Calculated properties

We ran HSE06 ΔSCF on r²SCAN+rVV10 geometries on a C atom (bonded to 2 H, N and C) of intact adsorbed HNEtMe on amorphous HfO2 with 6.7 OH per nm² (coverage 0.84 per nm²) (remark: not checked against measurements; one small patch, and a learned potential made the glass) and found that its core-level C 1s binding-energy shift (relative to C bonded to 2 H, N and C in gaseous HNEtMe) is -0.62 eV.
We ran r²SCAN ΔSCF on r²SCAN+rVV10 geometries on a C atom (in a molecule with no bond to the surface; bonded to 2 H, N and C; one of 2 alike) of intact adsorbed SiMe3(NEt2) on hydroxylated α-Al2O3(0001), with 15.3 bridging OH per nm² (coverage 0.73 per nm²) (remark: not checked against measurements) and found that its core-level C 1s binding-energy shift (relative to C bonded to 2 H, N and C in gaseous SiMe3(NEt2)) is -1.10 eV, its initial-state part of the C 1s shift (relative to C bonded to 2 H, N and C in gaseous SiMe3(NEt2)) is -0.21 eV and its final-state (screening) part of the C 1s shift (relative to C bonded to 2 H, N and C in gaseous SiMe3(NEt2)) is -0.89 eV.
We ran r²SCAN ΔSCF on r²SCAN+rVV10 geometries on a C atom (in a molecule with no bond to the surface; bonded to 3 H and C; one of 8 alike) of intact adsorbed Hf(NEt2)4 on α-cristobalite SiO2(101) with 2.4 OSiMe3 and 2.4 OH per nm² (coverage 0.61 per nm²) (remark: not checked against measurements; one of several forms of this termination) and found that its core-level C 1s binding-energy shift (relative to C bonded to 3 H and C in gaseous Hf(NEt2)4) is -0.60 eV, its initial-state part of the C 1s shift (relative to C bonded to 3 H and C in gaseous Hf(NEt2)4) is -0.10 eV and its final-state (screening) part of the C 1s shift (relative to C bonded to 3 H and C in gaseous Hf(NEt2)4) is -0.50 eV.